Computed values

Compound	Space group	System	Method	Remark	WF shift vs. the pristine surface [eV]
W	Im-3m	foreign Si atom on the (110) crystal face, unreconstructed, with the step along [1-11], on the vicinal (5 4 -1) surface with terraces 11.6 Å wide, one Si per 8.2 Å of step, with Si as an adatom on the terrace	GGA-PBEsol	converged only to about 0.04 eV	0.01
Cu	Fm-3m	adsorbed atomic B on the (100) surface, unreconstructed, with the step along [011], on the vicinal (9 -1 1) surface with terraces 11.4 Å wide, one B per 7.6 Å of step, with B at the step, bonded to 2 Cu of the step's foot, 2 Cu of the terrace and 1 Cu of the step's edge	GGA-PBEsol	converged only to about 0.04 eV	0.05
Ru	P63/mmc	adsorbed atomic Br on the (0001) surface, unreconstructed, with the B step (close-packed, with a triangular microfacet), on the vicinal (01-19) surface with terraces 10.5 Å wide on average, between A and B steps in turn, one Br per 8.1 Å of step, with Br at the step, in an fcc hollow, bonded to 2 Ru of the step's edge and 1 Ru of the terrace	GGA-PBEsol	converged only to about 0.04 eV	-0.11